Formula, Case, Method, Remark, Electronic reaction energy [eV], Reaction free energy with each gas at 1 bar (200 °C) [eV], Reaction free energy with each gas at 1 bar (300 °C) [eV], Reaction free energy with each gas at 1 bar (400 °C) [eV]
reaction Mo(acac)3(g) + 9 HCOOH(g) → Mo(s) + 24 CO(g) + 39/2 H2(g), acac: acetylacetonate, r²SCAN+rVV10//rev-vdW-DF2, "this method missed its lab check, putting depositions too far uphill", 36.27, 8.63, 3.97, -0.71
reaction Ru(dmbd)(CO)3(g) + 6 (CH3)2NNH2(g) → Ru(s) + 6 CH3NCH2(g) + 6 HCN(g) + 3 CO(g) + 11 H2(g), "dmbd: 2,3-dimethylbutadiene", RPBE//rev-vdW-DF2, "this method missed its lab check, putting depositions too far uphill", 11.60, -4.71, -7.42, -10.16